First-principles data

ordered Na2Se0.5S2.5 (space group #8) | vdW-DF-cx | V/N 21.3 Å³/atom
EuF2 (space group Fm-3m), Y substituting for Eu, 25% Y | PBEsol | DOS within ~0.4 eV of E_F 0.299 states/eV per atom | spin polarisation in the vicinity of the Fermi level 69.64 % | net μ_spin per cell 21.86 μ_B | max. atomic spin moment m_s 6.729 μ_B
LiAgF2 (space group #31), (100)-oriented surface, 7.8 Å film | rSCAN | CBM depth below vacuum 4.63 eV
SiO2 (space group #82), (110)-oriented surface, 6.3 Å film | PBE | E_surf 1.57 J m-2; vs observed: SiO2 (amorphous): mean surface energy = 0.259 J/m² (296 K, surface in air, HF solution calorimetry)
CaH2O2, neutral O vacancy in a sheet, 35-atom cell | r²SCAN (remark: doubtful) | E_vac − E_VBM 4.80 eV
Sb2SSeTe (space group #11) | PBEsol | V/N 27.9 Å³/atom
TaMoS2Se2 (space group #156), Cl_S center (next to 3 Mo), under -1.5% of biaxial strain in the (0001) plane, 25% Cl | vdW-DF-cx (remark: doubtful: the average over energy may be far from the value at the Fermi level itself, and can even change the other way) | DOS within ~0.4 eV of E_F 0.546 states/eV per atom
WMo2S6 (space group #8), V_S^0 center (site 4 of 6), 27-atom cell, from the pure elements | PET-OMAD-S+D3(BJ) (machine-learned potential) | E_f 3.34 eV
Ba3GaN3 (space group #176), (0001)-oriented surface, 5.7 Å film | vdW-DF-C09 | CBM depth below vacuum 1.28 eV
ZnHg3S4 (space group P-43m) | PET-OMat-S (machine-learned potential) | heat of formation -0.29 eV per atom
YScN2 (space group #123), (110)-oriented surface, 9.5 Å film | r²SCAN+rVV10 | E_vac − E_VBM 3.36 eV
W5Mo2 (space group Fmmm), (100) surface, 6.3 Å film | EAM (force field) | E_surf 2.84 J m-2
Mg2SiGeO6 (space group #146) | PBE | effective mass of electrons 0.37 m_0
diamond-cubic Ge, (111)-oriented surface, 16.4 Å film, hydrogen-capped | PBEsol | CBM depth below vacuum 4.08 eV
Ga2AlSb3 (space group #44), (100)-oriented surface, 8.7 Å film | rVV10 | computed E_g^dir 0.723 eV
BiSb3Se2Te4 (space group #1), V_Te^0 center (next to 1 Bi and 5 Sb), 30-atom cell, from the pure elements | PBE+D3(BJ) | E_f 1.72 eV
Si4C3Ge (space group #25), V_Ge^0 center, 32-atom cell, from the pure elements | PET-OMAD-S (machine-learned potential) | E_f 0.22 eV
LiOH, V_O^0 center in a sheet, 24-atom cell | HSE03 (remark: doubtful) | E_vac − E_VBM 5.65 eV
TaWSSe3 (space group #156) | PBE+D3(BJ) | lattice parameter along the a axis 3.322 angstrom | c lattice constant 12.52 angstrom
LiMg14Zr (space group #38), V_Mg^0 center (site 1 of 7), 32-atom cell | r²SCAN | mean outward NN displacement Δr around the defect -0.023 angstrom | largest atomic shift in the host crystal 0.045 angstrom
CaCuPt4 (space group #65) | revPBE | V/N 18.2 Å³/atom
Hf6O (space group P-31c), neutral H interstitial, 42-atom cell | LDA | DOS within ~0.4 eV of E_F 0.640 states/eV per atom
ordered Ge0.25Si0.75O2 (space group #12), B_Si center (site 2 of 2), 1 in 9 | LDA | computed width of the largest electronic gap close to E_F 3.978 eV | computed energy separation between the highest filled and lowest empty states 0.000 eV
ZnGeN2 (space group #160), (11-20)-oriented surface, 9.7 Å film | rSCAN (remark: doubtful: it includes the strain energy of another functional's geometry) | E_surf 1.30 J m-2
LiCo2O4 (space group P2/m), neutral Co vacancy (site 1 of 2), 28-atom cell | PBE | DOS within ~0.4 eV of E_F 0.514 states/eV per atom | spin polarisation in the vicinity of the Fermi level -64.75 % | net μ_spin per cell 6.999 μ_B | max. atomic spin moment m_s 0.683 μ_B
BiSbSe2Te (space group #160), two-dimensional structure, 1 layer | PBE+D3(BJ) | CBM depth below vacuum 4.67 eV
Ca4Se3SO12 (space group #6) | MACE-MPA-0 (machine-learned potential) | V/N 14.8 Å³/atom
ordered Ga0.5Al0.5N (space group #160), P_N center (next to 1 Al and 3 Ga), 1 in 14 | PBEsol (remark: doubtful: it includes the strain energy of another functional's geometry) | energy of substitution 2.69 eV
CdI2-type HfS2, two-dimensional structure, 1 layer | PBE+D3(BJ) | cleavage energy 0.39 J m-2
SnSeS (space group Imma), neutral S vacancy, 24-atom cell, from the pure elements | r²SCAN | E_f 1.69 eV
CoNiB (space group Ima2), (010) surface, 9.9 Å film | PBE | E_surf 2.72 J m-2
CuZnAl4 (space group #97) | PBEsol (remark: without LO-TO splitting) | ω_max(Γ) 315 cm-1